Calculated properties

When Au6Ag2Pd3 (space group C2/m) is calculated with r2SCAN meta-GGA, the DOS(EF) (with SOC) is 0.25 per eV per atom. When PdTl2ICl3 (space group Amm2) is calculated with HSE06 hybrid DFT, the computed minimum direct band gap is 2.05 eV, the computed fundamental gap including spin–orbit effects is 1.52 eV and the computed lowest direct bandgap including spin-orbit interaction is 1.86 eV. When C6H5ClN2O (space group P2_1/c) is calculated with r2SCAN+rVV10 shifted to the HSE06 gap, the optical absorption edge at 1 μm⁻¹ (direct transitions only) is 5.00 eV, the computed absorption threshold measured from the band-gap energy is 0.15 eV, the optical absorption edge at 10 μm⁻¹ (direct transitions only) is 5.08 eV, the α_dir(589 nm) is 0.00 per μm and the maximum theoretical PV efficiency for a 0.5-micrometer-thick absorber (direct absorption only) is 0.0 %. We ran r2SCAN meta-GGA on K2ZrSi2O7 (space group P21/c) and found that its 3p orbital population per K atom (occupied states) is 6.0, its VBM-referenced center of mass of the occupied K 3p partial DOS is -11.59 eV, its 4d orbital population per Zr atom (occupied states) is 1.8, its VBM-referenced center of mass of the occupied Zr 4d partial DOS is -3.28 eV, its 3p orbital population per Si atom (occupied states) is 0.9 and its VBM-referenced center of mass of the occupied Si 3p partial DOS is -3.94 eV. We ran r2SCAN meta-GGA on mertieite (Pd8Sb3) and found that its interband contribution to ε2 at 3 eV is 8.9 and its interband contribution to ε2 at 5 eV is 6.5. When AuPd8Ge2 (space group Immm) is calculated with r2SCAN meta-GGA, the volume per atom is 15.4 Å³ per atom. We ran r2SCAN meta-GGA on GaCuPt3 (space group C2/c) and found that its DOS(EF) (with SOC) is 0.44 per eV per atom. We ran r2SCAN meta-GGA on Zn4Pt5Rh (space group P4/mmm) and found that its 4d orbital population per Rh atom (occupied states) is 8.2, its rhodium 4d band centre (filled states only, Fermi level at zero) is -2.73 eV, its 5d orbital population per Pt atom (occupied states) is 9.2, its platinum 5d band centre (filled states only, Fermi level at zero) is -3.42 eV, its 3d orbital population per Zn atom (occupied states) is 10 and its zinc 3d band centre (filled states only, Fermi level at zero) is -7.40 eV. When TmNa2SbTe4 (space group P2/m) is calculated with r2SCAN+rVV10, the effective mass of electrons is 0.23 mₑ. We ran r2SCAN meta-GGA on Sn4GaPt3Sr2 (space group P-4m2) and found that its Re εr at 633 nm wavelength is -9.2 and its Im(ε) at 633 nm is 15. We ran r2SCAN meta-GGA on SnY2Si2 (space group P4/mbm) and found that its 3p orbital population per Si atom (occupied states) is 2.9 and its silicon 3p band centre (filled states only, Fermi level at zero) is -3.35 eV. We ran r2SCAN meta-GGA on CuNi5 (space group Cmmm) and found that its interband contribution to ε2 at 0.5 eV is 95, its interband contribution to ε2 at 0.75 eV is 50, its interband contribution to ε2 at 1 eV is 39, its interband contribution to ε2 at 1.25 eV is 32, its interband contribution to ε2 at 1.5 eV is 25 and its interband contribution to ε2 at 2 eV is 19. We ran r2SCAN meta-GGA on Ni2GeP (space group Pbcm) and found that its 3d orbital population per Ni atom (occupied states) is 8.8, its nickel 3d band centre (filled states only, Fermi level at zero) is -2.67 eV, its 4s orbital population per Ge atom (occupied states) is 1.6, its germanium 4s band centre (filled states only, Fermi level at zero) is -8.99 eV, its 4p orbital population per Ge atom (occupied states) is 2.8 and its germanium 4p band centre (filled states only, Fermi level at zero) is -3.96 eV. We ran r2SCAN+rVV10 shifted to the HSE06 gap on LaI2F (space group P63/mmc) and found that its refractive index n (λ → ∞) is 2.09, its optical dielectric constant is 4.35, its real part of the complex refractive index at 589 nm is 2.16, its birefringence in the long-wavelength limit is 0.060, its birefringence Δn at 589 nm is 0.068 and its Abbe number Vd is 19. When GaFeY2 (space group P4/mmm) is calculated with r2SCAN meta-GGA, the Re εr at 633 nm wavelength is 7.3 and the Im(ε) at 633 nm is 19. We ran r2SCAN meta-GGA on ordered Hf0.5Ti0.5Rh (space group Cmcm) and found that its DOS(EF) (with SOC) is 0.75 per eV per atom and its cohesive energy per atom with spin-orbit coupling (SOC) is 6.12 eV per atom.